Calculated properties

formula  space group  case  experiment  method  result
Cu$_{3}$AgO$_{2}$  I4$_{1}$32  temperature: 300  -  r²SCAN+U  κ$_{ph}$ ∥ c (300 K, BTE, r2SCAN with Hubbard U) 1.54 W m⁻¹ K⁻¹
β-V2O5  P21/m  temperature: 300  V2O5 (Pmmn): thermal conductivity = 4.4 W/(m K) (298 K)  r²SCAN+U+rVV10  κ$_{ph}$ ∥ c (300 K, BTE, r2SCAN with Hubbard U) 6.08 W m⁻¹ K⁻¹
potassium tetratitanate  C2/m  temperature: 300  -  r²SCAN+U  κ$_{ph}$ ∥ c (300 K, BTE, r2SCAN with Hubbard U) 2.20 W m⁻¹ K⁻¹
CuCsO  Cmcm  temperature: 300  -  r²SCAN+U  κ$_{ph}$ ∥ c (300 K, BTE, r2SCAN with Hubbard U) 2.21 W m⁻¹ K⁻¹
sodium cuprate(III)  C2/m  temperature: 300  -  r²SCAN+U  κ$_{ph}$ ∥ c (300 K, BTE, r2SCAN with Hubbard U) 7.46 W m⁻¹ K⁻¹
CsTlTi4V6O24  R-3  temperature: 300  -  r²SCAN+U  κ$_{ph}$ ∥ c (300 K, BTE, r2SCAN with Hubbard U) 1.30 W m⁻¹ K⁻¹
2H delafossite silver cobalt oxide  -  temperature: 300  -  r²SCAN+U  κ$_{ph}$ ∥ c (300 K, BTE, r2SCAN with Hubbard U) 44.48 W m⁻¹ K⁻¹
RhTiSbO6  P42nm  temperature: 300  -  r²SCAN+U  κ$_{ph}$ ∥ c (300 K, BTE, r2SCAN with Hubbard U) 24.26 W m⁻¹ K⁻¹
3R-copper indium oxide  -  temperature: 300  -  r²SCAN+U  κ$_{ph}$ ∥ c (300 K, BTE, r2SCAN with Hubbard U) 38.21 W m⁻¹ K⁻¹
CoAlB$_{2}$O$_{6}$  R-3  temperature: 300  -  r²SCAN+U  κ$_{ph}$ ∥ c (300 K, BTE, r2SCAN with Hubbard U) 40.85 W m⁻¹ K⁻¹
PtNiO$_{4}$  P4$_{1}$22  temperature: 300, grain: 50  -  r²SCAN+U  κ$_{ph}$ ∥ c (300 K, BTE, r2SCAN with Hubbard U) 52.93 W m⁻¹ K⁻¹; fraction of bulk lattice thermal conductivity retained at a grain size of 50 nm (300 K, r2SCAN+U) 23 %